formula  space group  functional  CIE L*  a* value  CIELAB yellow-blue coordinate b*  C*
Sn₃Rh₄MgBa₂  #115  r2SCAN meta-GGA  78  -6  1  6
RuSb₄  #15  r²SCAN+rVV10  77  0.00  -2  2
LaRhPdSb2  P4/nmm  r2SCAN meta-GGA  70  -4  2  4
Zn₆MgSr₂  #164  r2SCAN meta-GGA  89  1  5  5